hafnium sulfide HfS (I4$_{1}$md), (110) face, thickness t = 13.1 Å by PET-OMat-S (machine-learned potential) → surface energy 1.4 J/m²
In3SbS6 (P21/m), (010) surface, 7.7 Å film by r²SCAN → surface energy 0.3 J/m²
manganese hafnium antimonide MnHfSb$_{2}$ (P$\bar{3}$m1), (10$\bar{1}$0) face, thickness t = 6.9 Å by r²SCAN (remark: doubtful: it includes the strain energy of another functional's geometry) → surface energy 0.9 J/m²
scandium tin bismuth nitride Sc$_{4}$SnBiN$_{2}$ (P$\bar{6}$m2), (11$\bar{2}$0) face, thickness t = 8.3 Å by HSE12s (remark: doubtful: it includes the strain energy of another functional's geometry) → surface energy 1.2 J/m²
InAl$_{2}$P$_{2}$Sb (I$\bar{4}$m2), (100) face, thickness t = 4.1 Å by LDA (remark: doubtful: it includes the strain energy of another functional's geometry) → surface energy 0.7 J/m²
palladium sulfide Pd$_{3}$S$_{2}$ (R32), (10$\bar{1}$1) face, thickness t = 4.4 Å by r²SCAN+SOC (remark: doubtful: it includes the strain energy of another functional's geometry) → surface energy 0.7 J/m²
half-Heusler VRuSb (F-43m), (110) surface, 12.7 Å film by LDA (remark: doubtful: it includes the strain energy of another functional's geometry) → surface energy 2.0 J/m²
CaSc4Ni5 (P4/mmm), (110) surface, 4.5 Å film by HSE (remark: doubtful: it includes the strain energy of another functional's geometry) → surface energy 1.1 J/m²
Ti6GaN (R-3), (11-20) surface, 11.5 Å film by mBEEF (remark: doubtful: it includes the strain energy of another functional's geometry) → surface energy 2.3 J/m²
Ta$_{6}$RhPt$_{5}$ intermetallic (Immm), (001) face, thickness t = 5.9 Å by GGA-PBEsol → surface energy 2.8 J/m²
Ag$_{3}$Cu$_{7}$ intermetallic (P4/mmm), (101) face, thickness t = 8.4 Å by PET-OMAD-S (machine-learned potential) → surface energy 1.6 J/m²
VPd$_{5}$ intermetallic (Cmmm), (010) face, thickness t = 11.4 Å by GGA-PBEsol → surface energy 1.7 J/m²
hafnium cobalt germanide HfCoGe (Pnma), (001) face, thickness t = 10.7 Å by HSE (remark: doubtful: it includes the strain energy of another functional's geometry) → surface energy 2.8 J/m²
yttrium iridium germanide Y$_{2}$IrGe (P2$_{1}$/m), (100) face, thickness t = 10.7 Å by optB88-vdW (remark: doubtful: it includes the strain energy of another functional's geometry) → surface energy 1.3 J/m²
lithium oxide Li$_{2}$O (Pnma), (010) face, thickness t = 6.2 Å by optB88-vdW → surface energy 1.0 J/m²
MgSO$_{4}$ (I4$_{1}$/amd), (100) face, thickness t = 9.9 Å by SevenNet-0+D3(BJ) (machine-learned potential) → surface energy 0.5 J/m²
VW2GeSi5 (Fmm2), (010) surface, 6.8 Å film by HSE (remark: doubtful: it includes the strain energy of another functional's geometry) → surface energy 2.6 J/m²
strontium iridium nickel oxide Sr$_{2}$IrNiO$_{6}$ (I4/m), (100) face, thickness t = 10.9 Å by r²SCAN (remark: doubtful) → surface energy 1.5 J/m²
zinc tungsten molybdenum nitride Zn$_{2}$WMoN$_{4}$ (P$\bar{6}$m2), (11$\bar{2}$0) face, thickness t = 5.8 Å by r²SCAN+SOC (remark: doubtful: it includes the strain energy of another functional's geometry) → surface energy 2.6 J/m²
KZrSe$_{2}$F (P2$_{1}$/m), (010) face, thickness t = 3.8 Å by GGA-PBEsol → surface energy 0.4 J/m²
PdAg intermetallic (P$\bar{6}$m2), (11$\bar{2}$0) face, thickness t = 8.4 Å by EAM (force field) → surface energy 1.4 J/m²
cadmium zinc sulfide Cd$_{2}$Zn$_{3}$S$_{5}$ (C2), (100) face, thickness t = 8.8 Å by PET-MAD-S 1.6 (machine-learned potential) → surface energy 0.9 J/m²
lanthanum zirconium arsenide LaZrAs (P4/nmm), (100) face, thickness t = 10.4 Å by LDA (VWN) (remark: doubtful: it includes the strain energy of another functional's geometry) → surface energy 1.5 J/m²
Rh$_{4}$PdAl$_{5}$ intermetallic (P4/mmm), (110) face, thickness t = 8.3 Å by SG4 (remark: doubtful: it includes the strain energy of another functional's geometry) → surface energy 2.1 J/m²